Task: estimate the r2SCAN meta-GGA result for a Ga atom (bonded to 4 O; 3.96 Å from the defect) at interstitial H (charge -1; as H on metal; nearest metals Ga at 1.6 Å, In at 2.0 Å, In at 3.3 Å, Ga at 3.4 Å and Ga at 3.5 Å) in amorphous In-Ga oxide (In:Ga = 1:5) (remark: not checked against measurements; a learned potential made the glass; usually not the lowest form at this charge; without the cell's charged background, about 0.2 eV higher per unit of positive charge; with the core hole its sign may differ).
Answer: initial-state Ga 1s core-level binding energy shift relative to the Ga average in the defect-free film 0.09 eV and ΔE_B(Ga 1s, initial state) with respect to the same site in the defect-free cell 0.03 eV